Calculated properties

When Ca<sub>2</sub>Zn<sub>3</sub>Ge (110) [#26] (d<sub>slab</sub> = 3.8 Å) is calculated with BEEF-vdW, the work function is 4.39 eV.
When a neutral Ag-on-Cu antisite (site 3 of 3) in Ag2Cu3NiSn2 [Pm] (32-atom cell) is calculated with LDA, the density of states within about 0.4 eV of the Fermi level is 0.367 states/eV per atom.
We ran HSE06+D3 on an ultrathin sheet of AgGaP<sub>2</sub>S<sub>6</sub> [#5] (1 monolayer) and found that its electron effective mass is 0.47 m_e.
When a neutral Zr-on-Ta antisite defect (site 2 of 2) in HfZr<sub>3</sub>Ta<sub>2</sub>N<sub>6</sub> [#8] (36-atom supercell) is calculated with HSE06, the density of states within about 0.4 eV of the Fermi level is 0.264 states/eV per atom.
We ran HSE06 on a neutral Ge vacancy (site 1 of 3) in ordered Sn<sub>0.375</sub>Ge<sub>0.625</sub> [#25] (in the tin-rich limit, using a cell of 32 atoms) (remark: doubtful: it includes the strain energy of another functional's geometry) and found that its formation energy is 2.52 eV.
When chromium phosphide (100) [#109] (d<sub>slab</sub> = 9.0 Å) is calculated with r2SCAN (remark: doubtful: it includes the strain energy of another functional's geometry), the surface energy is 1.94 J/m2.
We ran HSE06 on a Co-for-Pd substitution in L12 TiPd<sub>3</sub> (on 1 of 24 sublattice sites) (remark: doubtful) and found that its density of states within about 0.4 eV of the Fermi level is 0.135 states/eV per atom.
We ran HSE06 on a neutral Pb vacancy in Zr5Pb3Te [P63/mcm] (36-atom cell, from the pure elements) (remark: doubtful: it includes the strain energy of another functional's geometry) and found that its formation energy is 3.72 eV.
When a Zn-for-Sn substitution (next to 2 Ag and 5 Au) in Au<sub>7</sub>AgIn<sub>6</sub>Sn<sub>2</sub> [#25] (on 1 of 4 sublattice sites) is calculated with r2SCAN, the density of states within about 0.4 eV of the Fermi level is 0.301 states/eV per atom.
We ran HSE06 on a neutral Ti vacancy in a sheet of TiSnS<sub>3</sub>Se (36-atom supercell) and found that its computed widest gap near the Fermi level is 0.815 eV and its computed gap between filled and empty levels is 0.815 eV.
We ran HLE17 on ZnSiO3 [Pnma] and found that its computed band gap is 4.76 eV.
When MgYAgAu [#139] is calculated with r2SCAN, the volume is 20.6 Å³/atom.
When Cd substituting for Al in In3AlAsSb3 [P3m1] (1 in 4) is calculated with PBEsol, the substitution energy is 0.17 eV.
We ran HSE06 on Rb<sub>2</sub>NaIrCl<sub>6</sub> (11-20) [#164] (d<sub>slab</sub> = 10.5 Å) and found that its computed band gap is 3.31 eV.
We ran PBEsol on a Cl-for-C substitution (next to 3 Al and 3 Zr) in Al<sub>4</sub>Zr<sub>2</sub>C<sub>5</sub> [#166] (on 1 of 20 sublattice sites) and found that its substitution energy is -0.39 eV.
When a neutral W vacancy in WPt<sub>6</sub>Ag [#123] (32-atom supercell) is calculated with r2SCAN, the mean outward shift of the defect site's first shell of neighbours is -0.003 Å and the largest shift of a host atom is 0.036 Å.